DFT results

Task: estimate the HSE06-D3(BJ) on r²SCAN+rVV10 geometries result for a parallel bilayer of PtSe2 in AbC CaB stacking (atomic planes listed from the bottom, A/B/C for anions and a/b/c for cations) (remark: not checked against measurements; sensitive to the layer spacing, which this method didn't relax).
Answer: bilayer energy minus that of the AbC AbC stacking sequence 221.87 meV per unit cell

Q: What does r²SCAN+rVV10 give for a parallel bilayer of PtS2 in AbC CaB stacking (sites lettered from the bottom, anions in capitals) (remark: not checked against measurements)?
A: The bilayer energy minus that of the AbC AbC stacking sequence is 100.16 meV per unit cell and the distance from the top atomic plane of the lower layer to the bottom atomic plane of the upper layer is 3.721 Å.

Q: What does DFT-LDA give for a parallel bilayer of SnS2 midway between AbC AbC and AbC BcA stacking (sites lettered from the bottom, anions in capitals) (remark: not checked against measurements)?
A: The bilayer energy minus that of the AbC AbC stacking sequence is 29.48 meV per unit cell and the distance from the top atomic plane of the lower layer to the bottom atomic plane of the upper layer is 2.981 Å.

Q: What does optB86b-vdW give for a parallel bilayer of SnSe2 on ZrSe2 midway between AbC AbC and AbC BcA stacking (sites labeled bottom to top, uppercase for anions and lowercase for cations, strained to the same lattice parameter) (remark: not checked against measurements; sensitive to the choice of valence shells)?
A: The bilayer energy minus that of the AbC AbC stacking sequence is 26.65 meV per unit cell and the distance from the top atomic plane of the lower layer to the bottom atomic plane of the upper layer is 3.128 Å.

Task: estimate the optB86b-vdW result for a parallel bilayer of ZrSe2 in AbC CaB stacking (sites lettered from the bottom, anions in capitals) (remark: not checked against measurements; sensitive to the choice of valence shells).
Answer: bilayer energy minus that of the AbC AbC stacking sequence 91.83 meV per unit cell and distance from the top atomic plane of the lower layer to the bottom atomic plane of the upper layer 3.568 Å

Q: What does r²SCAN+rVV10 give for a parallel bilayer of PtSe2 on SnS2 midway between AbC AbC and AbC BcA stacking (sites labeled bottom to top, uppercase for anions and lowercase for cations, strained to the same lattice parameter) (remark: not checked against measurements)?
A: The bilayer energy minus that of the AbC AbC stacking sequence is 15.26 meV per unit cell, the distance from the top atomic plane of the lower layer to the bottom atomic plane of the upper layer is 3.184 Å and the out-of-plane potential difference (top minus bottom, in vacuum) is -34.6 mV.